Computed values

According to LAK, Lu5Sn3 in P63/mcm (r2SCAN structure) has a product ρλ of resistivity and mean free path (constant mean free path, along a) of 41.1 ×10⁻¹⁶ Ω m², a product ρλ of resistivity and mean free path (constant mean free path, along c) of 32.2 ×10⁻¹⁶ Ω m² and a product ρλ of resistivity and mean free path (constant mean free path, from the conductivity's mean over directions) of 37.6 ×10⁻¹⁶ Ω m².
According to LAK, ZrNi2Al5 in I4/mmm (remark: not checked against measurements) has a product ρλ of resistivity and mean free path (constant mean free path, along a) of 13.4 ×10⁻¹⁶ Ω m², a product ρλ of resistivity and mean free path (constant mean free path, along c) of 35.6 ×10⁻¹⁶ Ω m² and a product ρλ of resistivity and mean free path (constant mean free path, averaged over directions) of 16.9 ×10⁻¹⁶ Ω m².
According to RPBE, B2 MgAg in Pm-3m (remark: not checked against measurements) has a product ρλ of resistivity and mean free path (constant mean free path) of 9.48 ×10⁻¹⁶ Ω m².
At the r2SCAN + SOC level, Y3Os in Pnma, No. 62 (r2SCAN structure, axes c < a < b) shows a product ρλ of resistivity and mean free path (constant mean free path, along a) of 41.3 ×10⁻¹⁶ Ω m², a product ρλ of resistivity and mean free path (constant mean free path, along b) of 44.0 ×10⁻¹⁶ Ω m², a product ρλ of resistivity and mean free path (constant mean free path, along c) of 35.1 ×10⁻¹⁶ Ω m² and a product ρλ of resistivity and mean free path (constant mean free path, from the conductivity's mean over directions) of 39.8 ×10⁻¹⁶ Ω m².
According to HSE06, YNiGe in Pnma, No. 62 (r2SCAN structure, axes b < a < c) has a product ρλ of resistivity and mean free path (constant mean free path, along a) of 19.0 ×10⁻¹⁶ Ω m², a product ρλ of resistivity and mean free path (constant mean free path, along b) of 11.1 ×10⁻¹⁶ Ω m², a product ρλ of resistivity and mean free path (constant mean free path, along c) of 22.0 ×10⁻¹⁶ Ω m² and a product ρλ of resistivity and mean free path (constant mean free path, from the conductivity's mean over directions) of 15.9 ×10⁻¹⁶ Ω m².
According to r2SCAN + SOC, InTaS2 in P-6m2, No. 187 (r2SCAN structure) has a product ρλ of resistivity and mean free path (constant mean free path, along a) of 17.7 ×10⁻¹⁶ Ω m², a product ρλ of resistivity and mean free path (constant mean free path, along c) of 37.6 ×10⁻¹⁶ Ω m² and a product ρλ of resistivity and mean free path (constant mean free path, from the conductivity's mean over directions) of 21.5 ×10⁻¹⁶ Ω m².
At the LAK level, ScOsB2 in Pnma, No. 62 (r2SCAN structure, axes b < a < c) shows a product ρλ of resistivity and mean free path (constant mean free path, along a) of 28.5 ×10⁻¹⁶ Ω m², a product ρλ of resistivity and mean free path (constant mean free path, along b) of 32.9 ×10⁻¹⁶ Ω m², a product ρλ of resistivity and mean free path (constant mean free path, along c) of 34.4 ×10⁻¹⁶ Ω m² and a product ρλ of resistivity and mean free path (constant mean free path, from the conductivity's mean over directions) of 31.7 ×10⁻¹⁶ Ω m².
According to r2SCAN, Sc6Pb5 in Ibam, No. 72 (r2SCAN structure, axes c < a < b) has a product ρλ of resistivity and mean free path (constant mean free path, along a) of 42.0 ×10⁻¹⁶ Ω m², a product ρλ of resistivity and mean free path (constant mean free path, along b) of 42.0 ×10⁻¹⁶ Ω m², a product ρλ of resistivity and mean free path (constant mean free path, along c) of 42.9 ×10⁻¹⁶ Ω m² and a product ρλ of resistivity and mean free path (constant mean free path, from the conductivity's mean over directions) of 42.3 ×10⁻¹⁶ Ω m².
At the PBEsol level, Sc2Ir in Fd-3m, No. 227 (r2SCAN structure) shows a product ρλ of resistivity and mean free path (constant mean free path) of 30.0 ×10⁻¹⁶ Ω m².
According to LAK, CaAg2Ge2 in I4/mmm, No. 139 (remark: not checked against measurements) has a product ρλ of resistivity and mean free path (constant mean free path, along a) of 18.5 ×10⁻¹⁶ Ω m², a product ρλ of resistivity and mean free path (constant mean free path, along c) of 12.4 ×10⁻¹⁶ Ω m² and a product ρλ of resistivity and mean free path (constant mean free path, averaged over directions) of 15.9 ×10⁻¹⁶ Ω m².
According to r2SCAN + SOC, AuCu3-type LuGa3 (remark: not checked against measurements) has a product ρλ of resistivity and mean free path (constant mean free path) of 9.16 ×10⁻¹⁶ Ω m².
According to PBEsol, CaNi4Sn2 in I4/mcm (r2SCAN structure) has a product ρλ of resistivity and mean free path (constant mean free path, along a) of 20.8 ×10⁻¹⁶ Ω m², a product ρλ of resistivity and mean free path (constant mean free path, along c) of 10.5 ×10⁻¹⁶ Ω m² and a product ρλ of resistivity and mean free path (constant mean free path, from the conductivity's mean over directions) of 15.7 ×10⁻¹⁶ Ω m².
According to r2SCAN, LaPt4Ge12 in Im-3 (r2SCAN structure) has a product ρλ of resistivity and mean free path (constant mean free path) of 17.0 ×10⁻¹⁶ Ω m².
According to PBEsol, Heusler LiAg2In in Fm-3m, No. 225 (r2SCAN structure) has a product ρλ of resistivity and mean free path (constant mean free path) of 9.54 ×10⁻¹⁶ Ω m².
At the LAK level, Heusler LuPd2In (r2SCAN structure) shows a product ρλ of resistivity and mean free path (constant mean free path) of 10.1 ×10⁻¹⁶ Ω m².
At the r2SCAN level, tetragonal Pt3Al in P4/mbm, No. 127 (r2SCAN structure) shows a product ρλ of resistivity and mean free path (constant mean free path, along a) of 12.7 ×10⁻¹⁶ Ω m², a product ρλ of resistivity and mean free path (constant mean free path, along c) of 19.1 ×10⁻¹⁶ Ω m² and a product ρλ of resistivity and mean free path (constant mean free path, from the conductivity's mean over directions) of 14.3 ×10⁻¹⁶ Ω m².
According to r2SCAN + SOC, Y2Zn17 in R-3m, No. 166 (r2SCAN structure) has a product ρλ of resistivity and mean free path (constant mean free path, along a) of 19.9 ×10⁻¹⁶ Ω m², a product ρλ of resistivity and mean free path (constant mean free path, along c) of 18.9 ×10⁻¹⁶ Ω m² and a product ρλ of resistivity and mean free path (constant mean free path, from the conductivity's mean over directions) of 19.6 ×10⁻¹⁶ Ω m².
At the PBEsol level, Hf3Au2Al in Fd-3m (r2SCAN structure) shows a product ρλ of resistivity and mean free path (constant mean free path) of 30.6 ×10⁻¹⁶ Ω m².
At the HSE06 level, ScRhSi2 in Pnma, No. 62 (r2SCAN structure, axes b < a < c) shows a product ρλ of resistivity and mean free path (constant mean free path, along a) of 44.0 ×10⁻¹⁶ Ω m², a product ρλ of resistivity and mean free path (constant mean free path, along b) of 22.8 ×10⁻¹⁶ Ω m², a product ρλ of resistivity and mean free path (constant mean free path, along c) of 136 ×10⁻¹⁶ Ω m² and a product ρλ of resistivity and mean free path (constant mean free path, from the conductivity's mean over directions) of 40.6 ×10⁻¹⁶ Ω m².
According to HSE06, LiCu2Ge in Fm-3m, No. 225 (r2SCAN structure) has a product ρλ of resistivity and mean free path (constant mean free path) of 9.42 ×10⁻¹⁶ Ω m².
According to HSE06, LaIr2Ge2 in P4/nmm, No. 129 (r2SCAN structure) has a product ρλ of resistivity and mean free path (constant mean free path, along a) of 12.2 ×10⁻¹⁶ Ω m², a product ρλ of resistivity and mean free path (constant mean free path, along c) of 55.7 ×10⁻¹⁶ Ω m² and a product ρλ of resistivity and mean free path (constant mean free path, from the conductivity's mean over directions) of 16.5 ×10⁻¹⁶ Ω m².
At the HSE06 level, CaNi2P2 in I4/mmm, No. 139 (remark: not checked against measurements) shows a product ρλ of resistivity and mean free path (constant mean free path, along a) of 13.5 ×10⁻¹⁶ Ω m², a product ρλ of resistivity and mean free path (constant mean free path, along c) of 10.8 ×10⁻¹⁶ Ω m² and a product ρλ of resistivity and mean free path (constant mean free path, averaged over directions) of 12.5 ×10⁻¹⁶ Ω m².
According to r2SCAN + SOC, CaIn in Pm-3m, No. 221 (r2SCAN structure) (remark: the lattice has imaginary phonons at 295 K in one or more functionals) has a product ρλ of resistivity and mean free path (constant mean free path) of 12.7 ×10⁻¹⁶ Ω m².
At the HSE06 level, SrPd4B in Pnma, No. 62 (r2SCAN structure, axes b < a < c) shows a product ρλ of resistivity and mean free path (constant mean free path, along a) of 15.7 ×10⁻¹⁶ Ω m², a product ρλ of resistivity and mean free path (constant mean free path, along b) of 27.6 ×10⁻¹⁶ Ω m², a product ρλ of resistivity and mean free path (constant mean free path, along c) of 43.8 ×10⁻¹⁶ Ω m² and a product ρλ of resistivity and mean free path (constant mean free path, from the conductivity's mean over directions) of 24.4 ×10⁻¹⁶ Ω m².
According to HSE06, YPdIn in P-62m, No. 189 (r2SCAN structure) has a product ρλ of resistivity and mean free path (constant mean free path, along a) of 25.9 ×10⁻¹⁶ Ω m², a product ρλ of resistivity and mean free path (constant mean free path, along c) of 9.85 ×10⁻¹⁶ Ω m² and a product ρλ of resistivity and mean free path (constant mean free path, from the conductivity's mean over directions) of 16.8 ×10⁻¹⁶ Ω m².
At the PBEsol level, C15 TiCr2 (remark: not checked against measurements) shows a product ρλ of resistivity and mean free path (constant mean free path) of 12.1 ×10⁻¹⁶ Ω m².
According to LAK, ZrRhSn in P-62m (r2SCAN structure) has a product ρλ of resistivity and mean free path (constant mean free path, along a) of 260 ×10⁻¹⁶ Ω m², a product ρλ of resistivity and mean free path (constant mean free path, along c) of 12.7 ×10⁻¹⁶ Ω m² and a product ρλ of resistivity and mean free path (constant mean free path, from the conductivity's mean over directions) of 34.6 ×10⁻¹⁶ Ω m².
According to HSE06, fcc Ca (remark: not checked against measurements) has a product ρλ of resistivity and mean free path (constant mean free path) of 12.9 ×10⁻¹⁶ Ω m².
According to LAK, Ti2Be17 in R-3m, No. 166 (r2SCAN structure) has a product ρλ of resistivity and mean free path (constant mean free path, along a) of 17.3 ×10⁻¹⁶ Ω m², a product ρλ of resistivity and mean free path (constant mean free path, along c) of 18.1 ×10⁻¹⁶ Ω m² and a product ρλ of resistivity and mean free path (constant mean free path, from the conductivity's mean over directions) of 17.6 ×10⁻¹⁶ Ω m².
According to r2SCAN, Zr3O in P6322 (r2SCAN structure) has a product ρλ of resistivity and mean free path (constant mean free path, along a) of 37.4 ×10⁻¹⁶ Ω m², a product ρλ of resistivity and mean free path (constant mean free path, along c) of 11.2 ×10⁻¹⁶ Ω m² and a product ρλ of resistivity and mean free path (constant mean free path, from the conductivity's mean over directions) of 21.0 ×10⁻¹⁶ Ω m².
At the LAK level, YMgGa in P-62m (r2SCAN structure) shows a product ρλ of resistivity and mean free path (constant mean free path, along a) of 159 ×10⁻¹⁶ Ω m², a product ρλ of resistivity and mean free path (constant mean free path, along c) of 53.1 ×10⁻¹⁶ Ω m² and a product ρλ of resistivity and mean free path (constant mean free path, from the conductivity's mean over directions) of 95.5 ×10⁻¹⁶ Ω m².
According to r2SCAN + SOC, TiP-type HfAs in P63/mmc (r2SCAN structure) has a product ρλ of resistivity and mean free path (constant mean free path, along a) of 29.5 ×10⁻¹⁶ Ω m², a product ρλ of resistivity and mean free path (constant mean free path, along c) of 48.0 ×10⁻¹⁶ Ω m² and a product ρλ of resistivity and mean free path (constant mean free path, from the conductivity's mean over directions) of 33.9 ×10⁻¹⁶ Ω m².